Within DFT (r2SCAN), Ta6MoW4Ru [#44] is found to have a density of electronic states g(E) within roughly 0.4 eV on either side of the Fermi level of 0.540 states/eV per atom.